Calculated properties

Mg<sub>2</sub>Zn<sub>4</sub>SSe<sub>2</sub>Te<sub>3</sub> in No. 6; r2SCAN-L (remark: doubtful: it includes the strain energy of another functional's geometry); ΔH<sub>mix</sub> relative to Zn<sub>6</sub>SSe<sub>2</sub>Te<sub>3</sub> (Pm) and Mg<sub>6</sub>SSe<sub>2</sub>Te<sub>3</sub> (Pm): 13.29 meV per atom
CaTi2O4-type magnesium aluminium oxide; PET-OMAD-S (machine-learned potential); κ<sub>l</sub>,avg (300 K): 13.23 W m-1 K-1; lattice thermal conductivity (κ<sub>xx</sub> + κ<sub>yy</sub> + κ<sub>zz</sub>)/3 at 300 K with one isotope per element: 13.39 W m-1 K-1 [measured: MgAl2O4 (spinel, Fd-3m): thermal conductivity = 14.6 W/(m K) (300 K)]